Formula  Space group  Case  Method  Remark  Result
Pt4SSe4Te3  P1  -  rVV10  -  lattice parameter a 3.910 angstrom; cell parameter along the b axis 6.745 angstrom; length of lattice vector c 11.40 angstrom
Mo2S2SeTe  P3m1  bismuth at the selenium position, 1 of 4 replaced  rev-vdW-DF2  -  calculated width of the largest electronic gap close to EF 0.372 eV; calculated occupied-unoccupied gap 0.000 eV
La2Pd6B  P-3m1  neutral antisite palladium on the lanthanum sublattice, 27-atom supercell, elemental reference states  MS0  doubtful: it includes the strain energy of another functional's geometry  energy of formation 3.3 eV
Sr2PtCu3Ge4  C222  -  r2SCAN  -  lattice parameter a 6.069 angstrom; cell parameter along the b axis 6.120 angstrom; length of lattice vector c 10.12 angstrom